Computed values

According to DFT-r2SCAN, an O atom (bonded to 1 In, 1 Ga and 2 Zn; 2.82 Å from the defect) at an O vacancy (charge 0; the missing O was bonded to 1 In, 1 Ga and 1 Zn; nearest metals Ga at 1.5 Å, In at 1.9 Å, Zn at 3.0 Å, Zn at 3.4 Å and Zn at 3.7 Å) in a-InGaZnO₄ (low density, 5.24 g/cc) (remark: not checked against measurements; a learned potential made the glass; with the core hole its sign may differ) has an initial-state O 1s binding-energy shift (relative to its element's mean in the defect-free film) of 0.37 eV and an initial-state O 1s binding-energy shift (relative to the same atom without the defect) of 0.10 eV.